DFT results

## amorphous SiO2/Zr3V interface
r2SCAN meta-GGA results
remark: a learned potential made the glass
effective work function: 3.604 eV
work function of the parted electrode: 3.428 eV
unrelaxed work of separation: 2.932 J/m²

## BiFeO3(11-20) covered by Cu3TaS4(110)
r2SCAN+rVV10 with HSE06 band edges results
valence offset (film less substrate): 0.86 eV
conduction offset (film less substrate): 0.32 eV

## cubic ZnS(100) covered by Sr2TiO4(001)
r2SCAN+rVV10 results
work of separation: 1.17 J/m²
shortest distance across: 1.93 Å
interface dipole: -2.75 eV

## P41212 TeO2(110) on R-3m MgAl2Se4(0001)
r2SCAN+rVV10 with HSE06 band edges results
valence offset (film less substrate): -0.80 eV
conduction offset (film less substrate): 1.36 eV